Calculated properties

Compound & Symmetry & Theory & Result \\
\hline
Ca$_{4}$Ir$_{2}$PdPtN$_{4}$ & Fmmm, #69 & DFT-r2SCAN & average bond length from Pd to its 2 closest atoms 1.914 angstrom \\
Pd$_{3}$PtO$_{2}$Cl$_{4}$ & C2/m, #12 & DFT-r2SCAN & average bond length from Pd to its 2 closest atoms 2.023 angstrom; average bond length from Pt to its 2 closest atoms 2.017 angstrom \\